Calculated properties

Task: estimate the ωB97M-V//ωB97X-D3(BJ) result for gaseous SiCpF (name: (cyclopentadienyl)fluorosilicon) (remark: the ion is at best metastable).
Answer: Si(3p) character of the attached electron's orbital in the anion's rearranged structure 87 %, C(2p) character of the attached electron's orbital in the anion's rearranged structure 5 %, F(2p) character of the attached electron's orbital in the anion's rearranged structure 4 % and r.m.s. radius of the captured electron's orbital in the anion after structural rearrangement 2.1 Å